Computed values

| crystal | symmetry | functional | magnetocrystalline anisotropy constant [MJ/m³] | magnetocrystalline anisotropy energy [meV per magnetic atom] |
|---|---|---|---|---|
| TiFePtGa | F$\bar{4}$3m, No. 216 | r2SCAN with spin–orbit coupling | -2.73 | -0.95 |